HSE06 predicts that a free-standing 2D crystal of Ge$_4$Se$_3$S has a CBM depth below vacuum of 3.08 eV.

LDA predicts that a sheet of gray As [R-3m] (4 layers) has a vacuum work function of 4.37 eV. In the lab, As (R-3m) shows a work function of 4.72 eV (photoelectric).

PBEsol predicts that h-MgO(0001) surface (film thickness 12.7 Å) has a computed bandgap energy of 3.26 eV. When bulk MgO (phase not stated) is measured, the band gap is 7.8 eV (bulk value, approximate).

PET-MAD-S 1.6 (machine-learned potential) gives Hf$_2$TiC$_3$ [Cmmm] (remark: without LO-TO splitting) a highest Γ-point phonon frequency of 656 cm⁻¹.

rSCAN predicts that Ga$_3$P$_2$Sb(11$\bar{2}$0) surface [P3m1] (film thickness 7.9 Å) (remark: doubtful: it includes the strain energy of another functional's geometry) has a surface energy σ of 0.59 J/m2.

PET-MAD-S 1.6 (machine-learned potential) gives the (001) surface of rock-salt AlAs [Fm-3m] (15.8 Å film) a surface energy σ of 0.46 J/m2.

PBE predicts that AgBiAsI(11$\bar{2}$0) surface [P3m1] (film thickness 4.3 Å) has an IP of 4.91 eV.

rev-vdW-DF2 gives CrGaS$_2$Br$_2$ [Pmm2] a maximum local spin moment of 2.840 μ_B.

PBE gives a (010) slab of TiSi (with a thickness of about 9 Å) a vacuum work function of 3.91 eV.

r2SCAN predicts that Ba$_4$Sr(100) surface [I4/m] (film thickness 5.4 Å) (remark: doubtful: it includes the strain energy of another functional's geometry) has a surface energy σ of 0.35 J/m2.

LAK predicts that Sn$_3$Si$_3$C$_2$Ge$_4$ [Pmm2] has a DOS within ~0.4 eV of E$_F$ of 0.102 states/eV per atom.

PBEsol predicts that Ta$_3$NbC$_4$(010) surface [C2/m] (film thickness 7.9 Å) has a DOS within ~0.2 eV of E$_F$ of 0.497 states/eV per atom.

WC gives the neutral point defect Vac$_{O}$ in double perovskite Ba$_2$MgReO$_6$ (cell size N$_{atoms}$ = 30) (remark: doubtful) a DOS within ~0.4 eV of E$_F$ of 0.398 states/eV per atom and a near-E$_F$ spin polarization of 56.68 %.

PBE predicts that In$_2$PN [P$\bar{4}$m2] has a density of 5.472 g/cc, a ⟨d$_{NN}$⟩ of 2.326 angstrom, an avg. distance from P to its 4 NNs of 2.518 angstrom and an avg. distance from N to its 4 NNs of 2.262 angstrom.

r2SCAN+SOC gives the point defect Pb$_{Ir}$ in Mn$_3$IrN [Pm$\bar{3}$m] (dopant: Pb, 25%) (remark: doubtful) a DOS within ~0.4 eV of E$_F$ of 1.144 states/eV per atom.

PBE+U predicts that KRbNiO$_2$ [Cmcm] has a maximum local spin moment of 1.524 μ_B.

PBEsol gives TaNb2C3 [P-3m1] a length of lattice vector a of 3.146 angstrom and a c-axis lattice parameter of 7.696 angstrom.

PBEsol predicts that Rh2O3(II)-type In$_2$O$_3$(100) surface (film thickness 16.0 Å) has a ⟨d$_{NN}$⟩ of 2.122 angstrom, a film thickness measured between the outermost atomic centers of 14.30 angstrom and a minimum interatomic distance of 2.067 angstrom.

HSE06 gives CaC$_2$(001) surface [I4/mmm] (film thickness 12.7 Å) a computed lowest direct band-gap energy E$_{dir}$ of 3.061 eV.

PET-OMat-S (machine-learned potential) predicts that a free-standing 2D crystal of MnGeCl$_6$ [R3] (1 layer thick) (remark: doubtful: it includes the strain energy of another functional's geometry) has a formation energy of -1.09 eV per atom.

PET-MAD-S 1.6 (machine-learned potential) predicts that Pb substituting for Ga (9-fold site) in Ti5Ga4 [P63/mcm] (1 in 16) has a ΔE$_{sub}$ of 0.79 eV.

LDA predicts that a sheet of GeBi2Te4 [R-3m] (1 layer) has a CBM depth below vacuum of 4.38 eV.

HSE06@PBE predicts that CuPt-ordered GaAlAs$_2$(11$\bar{2}$0) surface (film thickness 4.0 Å) has an IP of 5.81 eV.

HSE06@PBE gives a free-standing 2D crystal of 1T-SnSSe (5 layers thick) (remark: doubtful) a CBM depth below vacuum of 5.97 eV.